With r2SCAN+rVV10+SOC, we obtain for a freestanding sheet of monoclinic Hf2 S10 Sn1 Ti2 in C2/m (2-layer slab) a valence band maximum below the vacuum level of 6.61 eV.

Calculations on the (010) surface of Cd3SSe2 in Cc (19.1 Å film) with r²SCAN yield a valence band maximum below the vacuum level of 6.01 eV.

With HISS, we obtain for the (110) surface of monoclinic Au1 Cs1 Se3 in C2/c (11.0 Å thick film) a valence band maximum below the vacuum level of 5.87 eV.

With LDA, we obtain for a sheet of CuBiSeTe in R-3m (1 layer) a valence band maximum below the vacuum level of 5.15 eV.

With r2SCAN+D3(BJ)-ATM, we obtain for the (100) surface of Cs2Sb in Pnma (16.0 Å film) a valence band maximum below the vacuum level of 1.31 eV.

Calculations on the (001) surface of orthorhombic C3 Mg2 in Pnnm (7.4 Å thick film) with PBEsol yield a valence band maximum below the vacuum level of 3.82 eV.

Calculations on the (11-20) surface of rhombohedral Cl6 La1 Na3 in R-3 (10.5 Å thick film) with HSE12s yield a valence band maximum below the vacuum level of 7.92 eV.

With SG4, we obtain for the (010) surface of orthorhombic ordered Cs0.5K0.5C in Pnma (14.6 Å thick film) a valence band maximum below the vacuum level of 3.19 eV.